First-principles data

compound & case & theory & remark & change in adsorption energy from the clean surface (positive if weaker) [eV] \\
\hline
CH3 adsorbed on Ir(211) precovered with hexafluoroacetylacetonate at 1.6 per nm² & 1.82 nm² cell, hfac: hexafluoroacetylacetonate & r2SCAN+rVV10//rev-vdW-DF2 & the same calculation in rev-vdW-DF2 missed its lab check on clean surfaces; the clean surface's cell may differ in width & -0.03 \\
HCOOH(ads) on Mo(110) with an initial acetylacetonate coverage of 2.3 per nm² & 1.75 nm² cell, acac: acetylacetonate & rev-vdW-DF2 & this method missed its lab check on clean surfaces; the layer has a lower arrangement that the search missed; the clean surface's cell may differ in width & 0.50 \\
CH3O adsorbed on Rh(211) precovered with 1.7 (MeCp) per nm² & 1.78 nm² cell & optB88-vdW//rev-vdW-DF2 & the same calculation in rev-vdW-DF2 missed its lab check on clean surfaces; the layer has a lower arrangement that the search missed; the clean surface's cell may differ in width & 0.07 \\
N2H4 adsorbed on Ru(0001) precovered with 1.3 dmpd per nm² & 1.59 nm² cell, dmpd: 2,4-dimethylpentadienyl & RPBE//rev-vdW-DF2 & the same calculation in rev-vdW-DF2 missed its lab check on clean surfaces; the clean surface's cell may differ in width & 0.35 \\